V11Mo in Immm, No. 71, +0.75% uniaxial strain parallel to [010] by DFT (PBEsol) => calculated bandgap 0.00 eV
WAlO4 in Cmmm, No. 65, +1.5% uniaxial strain parallel to [010] by vdW-DF-cx => calculated bandgap 0.00 eV